{"compound": "Bi6TeSe5", "space_group": "P3m1", "method": "PET-OMat-S+D3(BJ) (machine-learned potential)", "modulus of rigidity (Hill average) [GPa]": 17.25, "E_Hill [GPa]": 45.03, "elastic stiffness c11 [GPa]": 63.82, "elastic stiffness c12 [GPa]": 20.93, "elastic stiffness c13 [GPa]": 31.75, "elastic stiffness c33 [GPa]": 49.97}
{"compound": "Co3SiO5", "space_group": "Pmn2_1", "method": "PBE+U", "maximum local spin moment [μB]": 2.710}